First-principles data

BuOH adsorbed on amorphous SiO2 with 4.1 F per nm², undissociated, 0.69 molecules/nm² by HSE06-D3//r²SCAN+rVV10 (remark: not checked against measurements; one small patch, and a learned potential made the glass; the surface is metastable, as it has a lower form) → E_ads (negative for stable adsorption) -0.68 eV
P(NMe2)3 adsorbed on hydroxylated α-Al2O3(0001), with 15.3 bridging OH per nm², undissociated, 0.73 molecules/nm² by RPBE-D3//r²SCAN+rVV10 (remark: not checked against measurements) → E_ads (negative for stable adsorption) -0.87 eV
EtOH adsorbed on Si(111), with one Cl on each top Si atom, undissociated, 0.87 molecules/nm² by r²SCAN+rVV10 (remark: not checked against measurements) → E_ads (negative for stable adsorption) -0.24 eV
H₂O on F-terminated monoclinic HfO₂(-111), 18.3 F per nm², undissociated, 0.76 molecules/nm² by HSE06-D3//r²SCAN+rVV10 (remark: not checked against measurements; the surface is metastable, as it has a lower form; a bond of the surface opens) → E_ads (negative for stable adsorption) -1.12 eV